Calculated properties

## adsorbate-free monoclinic ZrO2(001) surface, ordered monolayer of the sulfonic acid C10H5F17O3S (R-SO3H → RSO3* + H*, R = 1H,1H,2H,2H-perfluorodecyl, H* on a surface anion), 2.48 molecules per nm², 2 per cell
rev-vdW-DF2 results
remark: this kind of calculation missed its lab check; such tilts were far too large; includes a rearrangement of the surface
average chain tilt angle with respect to the surface normal: 49 degrees